Calculated properties

AgOs(PO4)2 (C2/m, No. 12) by r2SCAN meta-GGA -> net magnetization 0.00 μ_B/atom
Sc4Hf3Zr2 (P3m1, No. 156) by r2SCAN meta-GGA -> net magnetization 0.00 μ_B/atom
Sr2LaSb2 (P-3m1, No. 164) by r2SCAN+rVV10 -> net magnetization 0.11 μ_B/atom
BaIrB (P4/nmm, No. 129) by r2SCAN+rVV10 -> net magnetization 0.00 μ_B/atom
Ba3LuPd2O9 (P63/mmc) by r2SCAN meta-GGA -> net magnetization 0.07 μ_B/atom
C7H5CuN5O3 (P-1, No. 2) by r2SCAN+rVV10 -> net magnetization 0.00 μ_B/atom
Na(O2)F2 (P-1, No. 2) by r2SCAN+rVV10 -> net magnetization 0.00 μ_B/atom
Rb2K3O3 (Cm) by r2SCAN+rVV10 -> net magnetization 0.12 μ_B/atom